Simulation summary

- K3Ta2BiO9 in #164, (0001)-plane biaxial strain: +0.75%: PBEsol (remark: without LO-TO splitting) highest phonon wavenumber at q = 0 (without LO–TO splitting) 856 cm⁻¹
- Al2Ga2SbAs3 in #25, (001)-plane biaxial strain: -0.75%: MACE-MPA-0+D3(BJ) (machine-learned potential) (remark: without LO-TO splitting) highest phonon wavenumber at q = 0 (without LO–TO splitting) 349 cm⁻¹
- In2CH2 in #164: HSE06 (remark: without LO-TO splitting) highest phonon wavenumber at q = 0 (without LO–TO splitting) 1818 cm⁻¹
- digallium pentatelluride in #87, (001)-plane biaxial strain: +1.2%: WC atomic volume 31.2 Å3/atom